DFT results

Sc-Cd compound ScCd<sub>15</sub> in P4/mmm, (101) facet / RPBE (remark: relaxed again to a volume 11% larger than its try's) / adsorption energy of H by RPBE -0.01 eV / adsorption energy of O by RPBE -1.04 eV / adsorption energy of H less that of O by RPBE 1.02 eV
Sc-Mg-Zn compound ScMg<sub>2</sub>Zn in F-43m / r2SCAN / formation energy -0.14 eV/atom
CdAlSbTe in R3m, (11-20) surface / band alignment in G0W0 (on r²SCAN's bands) / electron affinity by G0W0 at the most stable face 3.87 eV
Ra<sub>2</sub>PbAs<sub>2</sub>O<sub>8</sub> in R-3m / r2SCAN / bulk modulus 75 GPa
V-Mn-Ga compound V<sub>2</sub>Mn<sub>3</sub>Ga in Cmmm / r2SCAN / density 6.77 g/cm³ / energy above competing phases 3 meV/atom / cohesive energy 3.91 eV/atom / states at Fermi level 0.40 per eV per atom
InSbSe<sub>2</sub> in R-3m / r²SCAN+rVV10 / shear modulus 24 GPa / Young's modulus 61 GPa
ordered LaTe<sub>0.25</sub>S<sub>0.75</sub> in R-3m / r2SCAN / volume 27.6 Å³/atom
ThIr<sub>2</sub>O<sub>6</sub> (thorium iridium oxide) in P-31m, neutral O vacancy (V<sub>O</sub>) / r2SCAN / change of the net moment by a vacancy 0.00 μB